DFT results

compound; space group; functional; result
monoclinic Eu₃Si₂As₄; No. 14; r²SCAN+rVV10; "electrons per atom (filled shells, Eu 5d) 1.5; electrons per atom (filled shells, Eu 4f) 6.9; band centre from the Fermi level (filled shells, Eu 4f) -0.28 eV; electrons per atom (filled shells, Si 3p) 2.4; electrons per atom (filled shells, As 4s) 1.5; band centre from the Fermi level (filled shells, As 4s) -11.23 eV"
rhombohedral Ca₂Mg₂Al₁₅; No. 166; r2SCAN meta-GGA; "interband ε2 (0.5 eV) 191; interband ε2 (0.75 eV) 96; interband ε2 (1 eV) 65; interband ε2 (1.25 eV) 51; interband ε2 (1.5 eV) 44; interband ε2 (2 eV) 30"
orthorhombic YAuOSe; No. 67; r²SCAN shifted to the HSE06 gap; "refractive index at 589 nm (along a) 3.49; refractive index at 589 nm (along b) 4.30; refractive index at 589 nm (along c) 3.01"
monoclinic I₂O₅; No. 14; r2SCAN meta-GGA; "theoretical gap slope with log volume -0.01 eV; theoretical least direct gap slope with log volume -0.05 eV"